Computed values

DLPNO-CCSD(T)/CBS//B3LYP-D4 plus ωB97M-V/SMD solvation gives Si-Si bond cleavage in Si(SiH3)2(OH)-SiH3 (a cluster model of silicon) by HF2⁻ in aqueous solution (with 2 extra explicit water molecules and 1 M etchant, via an associative route) (remark: this method missed its lab check) a Gibbs energy of the reactant complex relative to the separated reactants (25 °C) of 19.5 kJ/mol, a Gibbs energy of the first transition state relative to the separated reactants (Si-F forms and 2 H transfers, 25 °C) of 68.7 kJ/mol, a Gibbs energy of the first intermediate relative to the separated reactants (adduct, 25 °C) of 39.7 kJ/mol, a Gibbs energy of the second transition state relative to the separated reactants (Si-Si breaks, 25 °C) of 80.6 kJ/mol, a Gibbs energy of the second intermediate relative to the separated reactants (with the bond broken and a new group on the center, 25 °C) of 77.7 kJ/mol and a Gibbs energy of the product complex relative to the separated reactants (25 °C) of -87.0 kJ/mol.
LC-ωPBE-D3(BJ)/SMD//B3LYP-D4 gives the aqueous cleavage of the Si-Si bond of SiH3-SiH3 (a cluster model of silicon) by water (helped by HF) (3 further explicit waters, etchant at 1 mol/L, direct path with no adduct) (remark: this method missed its lab check) a Gibbs energy of the reactant complex relative to the separated reactants (25 °C) of 27.4 kJ/mol, a Gibbs energy of the transition state relative to the separated reactants (Si-O forms, Si-Si breaks and 5 H transfers, 25 °C) of 150.4 kJ/mol and a Gibbs energy of the product complex relative to the separated reactants (25 °C) of -37.3 kJ/mol.
ωB97M-V/SMD//B3LYP-D4 predicts that the hydrolytic scission of the Si–O linkage of Si(NHSiH3)(OSiH3)(OH)-OSiH3, a molecular model of silicon oxynitride, facilitated by H3PO4 in aqueous medium (with 3 extra explicit water molecules and 1 M etchant, via an associative route) (remark: this method missed its lab check) has a Gibbs energy of the reactant complex relative to the separated reactants (25 °C) of 36.4 kJ/mol, a Gibbs energy of the first transition state relative to the separated reactants (Si-O forms, 25 °C) of 61.6 kJ/mol, a Gibbs energy of the first intermediate relative to the separated reactants (adduct, 25 °C) of 50.0 kJ/mol, a Gibbs energy of the second transition state relative to the separated reactants (2 H transfers, 25 °C) of 51.6 kJ/mol, a Gibbs energy of the second intermediate relative to the separated reactants (adduct, 25 °C) of 34.8 kJ/mol and a Gibbs energy of the third transition state relative to the separated reactants (2 H transfers, 25 °C) of 79.0 kJ/mol.
LC-ωPBE-D3(BJ)/SMD//B3LYP-D4 predicts that the cleavage of the Ga–N bond by HF in water for the Ga(OH)2(H2O)-NH2 cluster model of GaN (pathway with the entering group first bound to the metal, at 1 M etchant with 3 more explicit waters) (remark: this method missed its lab check; includes the metal's uptake of water; the metal may hold too few waters) has a Gibbs energy of the reactant complex relative to the separated reactants (25 °C) of 16.3 kJ/mol, a Gibbs energy of the first transition state relative to the separated reactants (Ga-F forms and 3 H transfers, 25 °C) of 27.1 kJ/mol, a Gibbs energy of the intermediate relative to the separated reactants (with the bond whole and a new group other than water on the metal, 25 °C) of -6.1 kJ/mol, a Gibbs energy of the second transition state relative to the separated reactants (Ga-N breaks, 25 °C) of 39.0 kJ/mol and a Gibbs energy of the product complex relative to the separated reactants (25 °C) of -8.9 kJ/mol.